Calculated properties

Compound  Symmetry  Case  Functional  Remark  Result
amorphous phase of In-Ga-Zn-O with 1:3:6 cation stoichiometry  -  Ga atom (bonded to 5 O; 3.67 Å from the defect) at an O vacancy holding two H (charge 0; as two H on metals; the missing O was bonded to 1 In, 1 Ga and 2 Zn; nearest metals Ga at 1.8 Å, Zn at 1.8 Å, Zn at 2.5 Å, In at 2.9 Å and Zn at 3.5 Å)  HSE06 on r²SCAN geometries  such values missed their lab check; a learned potential made the glass; includes a lasting rearrangement of the glass  nuclear quadrupole coupling constant C_Q of ⁷¹Ga -21.3 MHz
gas-phase reaction WO(OiPr)4 → W(O)H(OiPr)3 + Me2CO  -  -  ωB97M-V//PBE0-D3(BJ)  not checked against measurements  ΔH(298 K) of reaction 147.3 kJ mol⁻¹; ΔG_rxn at 298 K and 1 bar 88 kJ mol⁻¹; ΔG_rxn at 500 K and 1 bar 46 kJ mol⁻¹; ΔG_rxn at 700 K and 1 bar 5 kJ mol⁻¹
hexagonal C (carbon)  P63/mmc  graphite-type structure, uniaxial tension along [10-10], all other stress components relaxed  r²SCAN+rVV10  -  stiffness of the softest long-wavelength acoustic mode at a tensile strain of 15% 3.3 GPa
cyclo[C(C(CH2)2)CH(O)CHC(C)CHCH]* + O* → cyclo[C(C(CH)(CH2))CH(O)CHC(C)CHCH]* + OH* on Ru(0001)  -  -  rev-vdW-DF2  this method missed its lab check  E_a relative to separately adsorbed reactants 1.97 eV
wurtzite AlN with Mg and Hf substituting for 12.5% and 12.5% of all cations, respectively, and occupying entire [0001] cation columns  -  fully relaxed Al36Mg6Hf6N48 supercell  HSE06  the same calculation in r2SCAN+rVV10 missed its lab check  electromechanical coupling coefficient k_t² 12.4 %
pristine amorphous InGaZnO4 surface  -  etch step HF(g) → F (on 1 Zn) + H (on 1 O) (HF splitting its H-F bond, starting over Zn and O), 1.16 nm² supercell  rev-vdW-DF2//r²SCAN+rVV10  not checked against measurements; one patch of a glass that a learned potential made  adsorption energy of the unreacted molecule (negative = exothermic) -0.48 eV; energy change from the separated reactants to the product -1.49 eV; E(lowest product found) − E(separated reactants) for the same dissociation (product bonding may differ from the equation) -1.59 eV
gaseous tris(isopropylcyclopentadienyl)lanthanum (La(iPrCp)3)  -  C atom (bonded to H and 3 C; one of 3 alike), isolated-molecule calculation  HSE06 ΔSCF on r²SCAN+rVV10 geometries  its lab check passed, but lacked some of these elements  C 1s binding energy (referenced to the vacuum level, calibrated to one measured line) 290.62 eV; C 1s chemical shift referenced to the carbon atom bonded to 4 H in the free CH4 molecule -0.22 eV
an O vacancy near the interface of amorphous HfO2 on amorphous InGa3Zn2O8  -  5.0 Å into the amorphous InGa3Zn2O8 from interface 1, at a site bonded to 2 Ga + 1 Zn  TASK  one site in one model; includes a wider rearrangement of the stack; a lower structure may be missing; the same calculation in HSE06 missed its lab check  effective U for charge state +1 -2.27 eV
an extra Na atom in amorphous SiO2 of low density  -  charge 0, mean over cells  r2SCAN  not checked against measurements; the glass is a bond-switching model; charge or spin leaves the guest in some cells  barrier for 10 Å migration out of its deepest site 0.32 eV
CH3C(CH)CH on Mo(110)  -  -  r²SCAN+rVV10//rev-vdW-DF2  the same calculation in rev-vdW-DF2 missed its lab check  formation energy relative to CH4(g) and H2(g) 2.39 eV
fcc Cu(111) / fluorite AuAl2(110) junction  -  layers listed bottom to top, 14:3 commensurate supercell, up to 1.5% strain, close-packed directions misaligned by 4° between successive crystals  PBEsol  the same calculation in r2SCAN missed its lab check; an idealized interface  adhesion work of AuAl2 atop Cu 2.64 J m⁻²
Si32C16O48H32 supercell representing OSG (SiCOH) with one CH2 bridge per three oxygen bridges  -  one CO2 molecule, at one cell's bottleneck, in a ring of 8 Si, 2 C and 6 O atoms, centred 1.58 Å from the nearest atom of the undisturbed glass, closest contact O to H 2.32 Å, at the transition state  r²SCAN+rVV10  the glass is a bond-switching model  harmonic vibrational frequency of the guest's 7th highest mode with the glass atoms frozen 110 cm⁻¹; harmonic vibrational frequency of the guest's 8th highest mode with the glass atoms frozen 100 cm⁻¹
gaseous [V(iPr)4]2  -  -  PBE0-D3(BJ)  a ground state's spin is unsure  dipole moment of the molecule, μ 0.22 D; E_HOMO -5.92 eV; calculated HOMO–LUMO gap 4.33 eV; E_ZPE 1928.8 kJ mol⁻¹; standard molar entropy S°_m(298 K) 1076 J/(mol K); harmonic IR peak position of the most intense band 3007 cm⁻¹
gaseous Nb(NMe2)3  -  name: tris(dimethylamido)niobium  PBE0-D3(BJ)//ωB97X-D3(BJ)  not checked against measurements  first vertical ionization energy 5.84 eV; adiabatic ionization potential 5.06 eV
amorphous In-Ga-Zn oxide (In:Ga:Zn = 2:2:1)  -  O atom (bonded to 1 In and 2 Zn at 1.87 to 2.10 Å), defect-free, quenched sample 7  HSE06 on r²SCAN geometries  such values missed their lab check; a learned potential made the glass  C_Q(¹⁷O) 5.08 MHz
gas-phase reaction Al(EtCp) → AlH + cyclo[C(CHCH3)CHCHCHCH]  -  -  transition-state theory on CCSD(T)//PBE0-D3(BJ) with Lindemann falloff  the same calculation in ωB97M-V missed its lab check on main-group rates; the saddle lies below the separated products  log10(k_max / s⁻¹) at 300 °C in 100 Pa N2, with k_max an upper bound on the rate constant -7.2
the gas-phase dissociative ionization e⁻ + Cu(acac)(PF3) → Cu(PF3)⁺ + acac + 2 e⁻  -  acac: acetylacetonato  r²SCAN-D4//ωB97X-D3(BJ)  not checked against measurements  E_th (thermochemical, 0 K) 11.35 eV
clean Si-Co-Si trilayer-terminated CoSi2(111)  -  reacted HCOOH (split into OH (on Si) and CHO (on Co and Si)), adsorbed at a surface density of 0.91 × 10¹⁴ per cm²  r²SCAN on r²SCAN+rVV10 geometries  other products may be lower  Φ_(surface+adsorbate) 4.99 eV
isolated neutral Na–Mo diatomic system  -  spin treatment: unrestricted, state: lowest found  scalar-relativistic r²SCAN  -  net number of unpaired electrons at 0.2 Å 3; net number of unpaired electrons at 0.25 Å 3; net number of unpaired electrons at 0.3 Å 1; net number of unpaired electrons at 0.35 Å 1; net number of unpaired electrons at 0.4 Å 3; net number of unpaired electrons at 0.45 Å 3
native oxide of molybdenum, modeled as amorphous MoO3 with 4.1 OH per nm²  -  reaction O-[C3H9Si]* + Hf(NMe2)4 → O-Hf(NMe2)3* + [C3H9Si]NMe2 (Hf(NMe2)4 = tetrakis(dimethylamido)hafnium) at a full inhibitor layer of (dimethylamino)trimethylsilane (bound by SiMe3(NMe2) + H* → SiC3H9* + C2H7N; 2.7 per nm²), less one molecule per cell,, 1.46 nm² surface unit cell, gas-phase pressure of 10 Pa  transition-state theory on rev-vdW-DF2//r²SCAN+rVV10  not checked against measurements; a structure isn't fully relaxed; from a constrained structure, not a true saddle; its electronic state is in doubt; may be too low, as electrons probably enter the slab's coarsely sampled conduction band; one patch of a glass that a learned potential made; with estimated vibrations  lg(r_net / s⁻¹) per site, competing pathways excluded, T = 150 °C -25.0; lg(r_net / s⁻¹) per site, competing pathways excluded, T = 250 °C -20.9; lg(r_net / s⁻¹) per site, competing pathways excluded, T = 350 °C -18.1
fluorinated α-Al2O3(0001), with 15.3 F per nm²  -  ligand transfer F* + BCl3 → Cl* + BFCl2, which hands Cl to a top Al atom (originally bonded to 3 O and 3 F; already with 2 Cl in place of as many F), 1.37 nm² cell  ωB97M-V//r²SCAN+rVV10  not checked against measurements; a surface atom is also pulled from its site  E(adsorbed products) − E(separated reactants) 1.13 eV
rhombohedral bismuth telluride  R-3m  Cr substituting for Bi  HSE06  spin-orbit coupling matters here, and is left out; less sure for a partly filled d or f shell; this method missed its lab check  charge-state transition level (0/1-) referenced to the VBM 0.56 eV; charge-state transition level (0/1-) under the CBM 0.27 eV
a-GaZnO (Ga:Zn = 1:2)  -  O atom (bonded to 1 Ga and 2 Zn; 3.46 Å from the defect) at interstitial H (charge +1; as a hydroxyl; nearest metals Zn at 2.5 Å, Zn at 2.7 Å, Zn at 2.8 Å, Ga at 2.8 Å and Ga at 3.1 Å)  LAK on r²SCAN geometries  such values missed their lab check; a learned potential made the glass; includes a lasting rearrangement of the glass  C_Q(¹⁷O) 2.89 MHz
gas-phase dissociation TeH(NEtMe) → Te(NEtMe) + H  -  -  ωB97M-V//ωB97X-D3(BJ)  not checked against measurements  bond cleavage energy at 0 K 2.51 eV
clean W(110)  -  reaction OctSH → C8H17S* + H* (by S-H scission; OctSH = 1-octanethiol), surface cell area 1.48 nm²  rev-vdW-DF2//r²SCAN+rVV10  not checked against measurements  energy of the adsorbed products relative to the separated reactants -3.70 eV
the aqueous oxidation of the Si-Si bond of Si(OH)2-Si on an edge of a ten-atom cage cut from silicon and capped with H, as on a (100) face (a cluster model of silicon) by HO2⁻  -  3 further explicit waters, etchant at 1 mol/L, multistep oxidation  ωB97M-V/SMD//B3LYP-D4  this method missed its lab check  in vacuo electronic energy contribution to the free energy of activation at 25 °C 30.4 kJ mol⁻¹; continuum solvation contribution to ΔG‡ at 25 °C 4.8 kJ mol⁻¹; zero-point energy contribution to the Gibbs free energy of activation at 25 °C -4.3 kJ mol⁻¹; thermal enthalpy term ΔH‡_therm of the Gibbs energy of activation at 25 °C -0.9 kJ mol⁻¹; entropy term (-TΔS) of the free energy barrier at 25 °C 2.7 kJ mol⁻¹
breaking of the Si-Sn bond in a cluster model of SiGeSn, SiF3-SnH3, on reaction with OH⁻ in the aqueous phase  -  microsolvated by 3 extra waters, 1 mol/L etchant, associative route  LC-ωPBE-D3(BJ)/SMD//B3LYP-D4  this method missed its lab check; the change with temperature is unreliable; rough, as its top isn't a saddle  log10 k (Eyring, per bond, k in s⁻¹, 80 °C, 1 M etchant) 5.9
a-InGaO (In:Ga = 1:5)  -  In atom (neighbours O at 2.13, 2.13, 2.18, 2.20, 2.21 and 2.64 Å; nearest metal Ga at 3.04 Å), defect-free, melt-quenched sample 2  HSE06 ΔSCF on r²SCAN geometries  not checked against measurements; a learned potential made the glass  indium 3d core-level binding energy minus its mean value in the film without defects 0.39 eV
beta-Si3N4  P63/m  Mg on Si's site next to O on N's site, charge +1, spin 1, on the N site with 3 Si at a mean 1.74 Å, about C1 symmetry, nucleus: N with 3 Si at 1.74 to 1.77 Å, 2.84 Å from the atom with the most spin  HSE06  -  N_p↑ − N_p↓ in the atom's PAW sphere 0.072 electrons
a-GaZnO (Ga:Zn = 5:1)  -  O atom (bonded to 3 Ga and 1 Zn at 1.88 to 2.16 Å), defect-free, melt-quenched sample 1  r²SCAN with semicore states  such values missed their lab check; a learned potential made the glass  C_Q(¹⁷O) 2.81 MHz
alpha-gallium oxide  -  Ni substituting for Ga  r²SCAN with HSE06 band edges  this method missed its lab check on levels  zero-phonon transition energy for electron capture by the q = 0 defect 2.32 eV; relaxation energy for electron capture in charge state 0 1.04 eV; mean phonon energy of the q → q − 1 electron-capture transition with q = 0 71 meV; lower-bound Huang-Rhys factor for capture of an electron by the defect with charge 0 14.8; classical activation energy for non-radiative electron capture by a centre of charge 0 0.39 eV; emission FWHM at 300 K for electron capture in charge state 0 0.68 eV
t-HfO2 (100) slab in vacuum (P42/nmc, 8 cation layers)  -  3.6 × 3.6 × 5.2 Å cell setting, surface peroxide formed by adding 3 O per face per 37 Å² cell  PBEsol on r²SCAN+rVV10 geometries  not checked against measurements; it may have no barrier to the lower form; rough, as the bare film leaves this phase; only metastable  reaction energy per O added to the bare film as a peroxide from O2 (negative if favourable) 0.610 eV